DFT results

When trigonal RaMgPH [P3m1] is calculated with r2SCAN, the mean Bader basin volume (Ra) is 30.9 Å³, the mean Bader basin volume (Mg) is 7.0 Å³, the mean Bader basin volume (P) is 42.4 Å³ and the mean Bader basin volume (H) is 11.4 Å³.